ZnIn3AsSe4 (R3m) by an optimally tuned hybrid (PBE-based, with a spin-orbit correction) → theoretical lowest direct band gap minus fundamental band gap from the optimally tuned hybrid 0.00 eV
Si3B3O9N (R32) by an optimally tuned hybrid (PBE-based) → theoretical lowest direct band gap minus fundamental band gap from the optimally tuned hybrid 0.00 eV, tuned short-range Fock exchange fraction α 34.8 %, position variance ⟨r²⟩ − ⟨r⟩² of the tuning Wannier function 1.38 Å²
chalcopyrite BeSiN2 (I-42d) by an optimally tuned hybrid (PBE-based) → theoretical lowest direct band gap minus fundamental band gap from the optimally tuned hybrid 0.00 eV, tuned short-range Fock exchange fraction α 29.7 %, position variance ⟨r²⟩ − ⟨r⟩² of the tuning Wannier function 1.21 Å²
Rb2Si4O9 (P-1) by an optimally tuned hybrid (PBE-based, with a spin-orbit correction) → theoretical lowest direct band gap minus fundamental band gap from the optimally tuned hybrid 0.00 eV
ZnSc2O4 spinel by an optimally tuned hybrid (PBE-based, with a spin-orbit correction) → theoretical lowest direct band gap minus fundamental band gap from the optimally tuned hybrid 0.00 eV
silver niobate (AgNbO3) (C2/m) by an optimally tuned hybrid (PBE-based, with a spin-orbit correction) → theoretical lowest direct band gap minus fundamental band gap from the optimally tuned hybrid 0.02 eV
Ni2In-type CaF2 (P63/mmc) by an optimally tuned hybrid (PBE-based) → theoretical lowest direct band gap minus fundamental band gap from the optimally tuned hybrid 0.00 eV, tuned short-range Fock exchange fraction α 43.3 %, position variance ⟨r²⟩ − ⟨r⟩² of the tuning Wannier function 0.64 Å²
ZnBeTe2 (P-4m2) by an optimally tuned hybrid (PBE-based, with a spin-orbit correction) → theoretical lowest direct band gap minus fundamental band gap from the optimally tuned hybrid 0.25 eV